First-principles data

We ran LDA on a two-dimensional crystal of InNbO<sub>3</sub> (space group R-3, #148) (1-layer) and found that its computed smallest direct gap is 2.610 eV.